{"formula": "thermal ALD of Ti5Si3 on Si/Ti-terminated Ti5Si3(0001) from Ti(N(CH3)2)2Cl2, then SiH4, then H2", "case": "doses: 10 Pa for 2 s then 100 Pa for 10 s then 100 Pa for 10 s, with 5 s purges", "xc": "a mean-field microkinetic model on r²SCAN+rVV10//rev-vdW-DF2 (worse than guessing on published processes)", "remark": "this model missed its lab check; growth from the precursor alone may be false; the model has no sink for the precursor's carbon, so any that stays limits growth; no growth of Ti5Si3, with solid TiN favoured; that may be false, as this functional puts deposition too far uphill", "net Si growth per cycle (100 °C) [atoms/nm²]": 0.00, "net Ti growth per cycle (100 °C) [atoms/nm²]": 0.00}